compound, symmetry, case, theory, remark, result
MgHg2ZnSe4, "R3m, rhombohedral", in the unit cell of MgHg2ZnS4, SCAN0, -, theoretical energy gap 2.12 eV
CdIn4P4S, "R3m, rhombohedral", -, r²SCAN, -, volume 25.7 A^3/atom
PbVS3, "Cmc21, orthorhombic", AFM stacking of FM (001) layers, PBEsol, -, density ρ 5.265 g/cc; mean nearest-neighbour distance 2.350 Å
KBrI6, "R-3m, rhombohedral", -, r²SCAN, doubtful: it relaxed to a cell whose proportions differ from the given one's by over 8%, reciprocal of the direction-averaged inverse hole effective mass 2.119 m_e; median photon energy hν for optical transitions 3.236 eV
IrPt4Al5, "P4/mmm, tetragonal", -, PET-OMat-S (machine-learned potential), -, Hill shear modulus 34.37 GPa; E_VRH 97.20 GPa; single-crystal elastic constant C11 199.3 GPa; single-crystal elastic constant C12 182.7 GPa; single-crystal elastic constant C13 181.8 GPa; single-crystal elastic constant C33 207.7 GPa
C3H3BrN2O3, "P21/m, monoclinic", -, HSE06+D3, -, volume 12.2 A^3/atom
Zr2MnIr2NiAl2, "P-4m2, tetragonal", -, PBEsol, -, cell length a 4.364 Å; cell length c 6.193 Å; density ρ 10.34 g/cc; mean nearest-neighbour distance 2.668 Å
CuNiSbS3, "P212121, orthorhombic", under biaxial strain of -1% in the (001) plane, PBEsol, -, volume 17.6 A^3/atom